Calculated properties

Within DFT-r2SCAN, hexagonal HfRhP in No. 189 is found to have an E_form of -1.25 eV atom⁻¹.